{"compound": "SrCaSn2O6", "space_group": "P4/mmm", "method": "r2SCAN meta-GGA", "effective mass of electrons [mₑ]": 0.24}
{"compound": "RbNbO₃ (rubidium niobate)", "space_group": "Pm3̄m, no. 221", "method": "DFT (PBE)", "effective mass of electrons [mₑ]": 0.40}